Calculated properties

GGA-PBEsol predicts that Mg2Cd3SSe4 (R3m) (remark: without LO-TO splitting) has a top optical phonon of 320 cm⁻¹.

r²SCAN gives a neutral C interstitial defect in cubic TiMnRuSi (F-43m, No. 216) (calculated in a cell of 32 atoms) a largest shift of a host atom of 0.433 Å.